tetragonal K$_{2}$MgF$_{4}$ (I4/mmm) by r²SCAN -> net magnetic moment 0.00 μB/atom
700 °C-grown Si_(1−x)Ge_x:Ga (x = 5%, Ga concentration 10^18.5 cm⁻³) by VASP (PBEsol with hybrid band edges) -> log10 of the holes per cm³ 18.35, acceptor level 0.0413 eV, log10 of the solubility per cm³ 19.01, supersaturation -0.195 eV